Computed values

unsupported (100) nanosheet comprising 6 cationic layers of m-ZrO$_2$ (P21/c), 1 HCl adsorbed on each surface per 28 Å² cell | r2SCAN+rVV10 (remark: not checked against measurements) | spacing between cation layers 1 and 2 (counted from the surface, mean of both faces) 2.267 Å | spacing between cation layers 2 and 3 (counted from the surface, mean of both faces) 2.806 Å | spacing between cation layers 3 and 4 (counted from the surface, mean of both faces) 2.262 Å